Computed values

Calculations on rhombohedral Hg5STe4 (R3m) with DFT (PBEsol) yield an enthalpy of formation of -0.13 eV per atom.
Calculations on orthorhombic AuLaSSrTe2 (Cmcm) with BLYP (remark: doubtful: it includes the strain energy of another functional's geometry) yield an enthalpy of formation of -1.39 eV per atom.